Computed values

[transition-state theory with Eckart tunneling on r2SCAN-D4//ωB97X-D3(BJ) (ωB97X-V for some structures)] gas-phase ligand exchange Ru(acac)2(CO)2 + BH3 → RuH(acac)(CO)2 + BH2OC(CH3)(CHC(CH3)(O)), acac: acetylacetonate (remark: not checked against measurements; overstated, as the saddle lies below the reactants): log10 rate constant (cm3 molecule-1 s-1, 100 °C, high-P limit) = -11.4, log10 rate constant (cm3 molecule-1 s-1, 200 °C, high-P limit) = -11.9, log10 rate constant (cm3 molecule-1 s-1, 300 °C, high-P limit) = -12.2, log10 rate constant (cm3 molecule-1 s-1, 400 °C, high-P limit) = -12.3
[rev-vdW-DF2//r2SCAN+rVV10] β-Si3N4(0001) with 6.0 NH2 and 6.0 NH per nm², etch step (*N)2SiF2 + HF(g) + H2O(g) → (*N)SiF3 + *NH + H2O(g) (HF breaking the Si-N back bond, with H2O as the proton's relay; once the site has reacted with 1 HF; the site also has a dative bond to *NH2), 1.50 nm² cell (remark: not checked against measurements): ΔE (separated reactants → separated products) = -0.49 eV, reaction energy from the separated reactants to the adsorbed products, before desorption = -0.88 eV
[PBEsol on r2SCAN geometries] Ti2AlC (space group #194), Sn_Al center (remark: not checked against measurements): defect formation energy of dissolved Sn, chemical potentials fixed by bulk Sn and bulk Al = -0.63 eV
[PBEsol molecular dynamics] fluorinated monoclinic HfO2(-111), with 18.3 F per nm², after adding 3.1 HF per nm², one impact of a neutral 25 eV Ar atom, incident along the normal, aimed at a point 0.1 Å from the highest Hf atom, on a line that passes 0.82 Å from F 1.7 Å above the top and 0.10 Å from Hf at the top, slab at 0 K (remark: not checked against measurements; one trajectory, not a mean): number of the slab's bonds left broken between the atoms that remain, after relaxing = 1, number of bonds created between the surviving slab atoms after relaxation = 0.00